First-principles data

1. Ce(OH)2F (P21/m): r2SCAN+U net magnetic moment 0.00 μB per atom
2. LiGdOSe (P4/nmm, no. 129): r²SCAN net magnetic moment 0.00 μB per atom
3. Mn3B (Cmcm, no. 63): r²SCAN net magnetic moment 0.00 μB per atom
4. Sr6RuIr2O12 (C2/m): r²SCAN net magnetic moment 0.19 μB per atom